DFT results

When a phosphorus-on-silicon substitution neighboring the carbon self-interstitial (P_Si–C_i) in 4H-carborundum (4H polytype, charge +1, Cs symmetry, atom: the defect's C, with 1 C and 2 Si as neighbours) is calculated with r2SCAN (remark: the ground state's spin is unsure), the largest wavenumber from the one-atom partial Hessian (rest of the lattice frozen) is 1089 cm-1, the Einstein wavenumber along the intermediate principal axis (all other atoms fixed) is 903 cm-1 and the single-atom vibrational frequency in the softest direction with all other atoms frozen is 349 cm-1.
We ran r2SCAN on Si on Hf's site next to W on Hf's site in monoclinic HfO2 (P21/c) (charge +2, C1 symmetry, atom: the defect's Si, with 4 O as neighbours) and found that its largest wavenumber from the one-atom partial Hessian (rest of the lattice frozen) is 638 cm-1, its Einstein wavenumber along the intermediate principal axis (all other atoms fixed) is 605 cm-1 and its single-atom vibrational frequency in the softest direction with all other atoms frozen is 511 cm-1.
When substitutional magnesium (MgSi) in elemental silicon-I (charge +1, Td symmetry, atom: the defect's Mg, with 4 Si as neighbours) is calculated with RPBE at r²SCAN's lattice, the Einstein wavenumber ν̃_E in the stiffest direction with the remaining atoms held fixed (supercell of 64 sites, one k-point) is 253 cm-1.
We ran RPBE at r²SCAN's lattice on a carbon-on-oxygen substitution neighboring a copper interstitial (C_O–Cu_i) in α-quartz silicon(IV) oxide (charge 0, C1 symmetry, atom: the defect's C, with 2 Si and 1 Cu as neighbours) and found that its largest wavenumber from the one-atom partial Hessian (rest of the lattice frozen) is 1045 cm-1.
We ran RPBE at r²SCAN's lattice on interstitial C in β-Si3N4 (P63/m) (charge -1, Cs symmetry, atom: the defect's C, with 1 N and 3 Si as neighbours) and found that its largest wavenumber from the one-atom partial Hessian (rest of the lattice frozen) is 896 cm-1.
When a carbon-on-nitrogen substitution neighboring a carbon-on-nitrogen substitution (CN–CN) in sinoite (disilicon dinitride oxide) (charge +2, C1 symmetry, atom: the other of the defect's two C, with 1 C and 2 Si as neighbours) is calculated with r2SCAN (remark: the structure may be metastable in r2SCAN), the largest wavenumber from the one-atom partial Hessian (rest of the lattice frozen) is 1048 cm-1, the Einstein wavenumber along the intermediate principal axis (all other atoms fixed) is 809 cm-1 and the single-atom vibrational frequency in the softest direction with all other atoms frozen is 517 cm-1.
We ran r2SCAN on a silicon-on-zirconium substitution neighboring a hydrogen interstitial (Si_Zr–H_i) in baddeleyite (zirconium(IV) oxide) (charge -1, C1 symmetry, atom: the defect's H, with 1 Si as neighbours) and found that its largest wavenumber from the one-atom partial Hessian (rest of the lattice frozen) is 2658 cm-1, its Einstein wavenumber along the intermediate principal axis (all other atoms fixed) is 922 cm-1 and its single-atom vibrational frequency in the softest direction with all other atoms frozen is 880 cm-1.
When a carbon-on-aluminum substitution (CAl) in α-aluminum(III) oxide (#167) (charge +1, C3 symmetry, atom: the defect's C, with 3 O as neighbours) is calculated with r2SCAN, the largest wavenumber from the one-atom partial Hessian (rest of the lattice frozen) is 1233 cm-1, the Einstein wavenumber along the intermediate principal axis (all other atoms fixed) is 1230 cm-1 and the single-atom vibrational frequency in the softest direction with all other atoms frozen is 719 cm-1.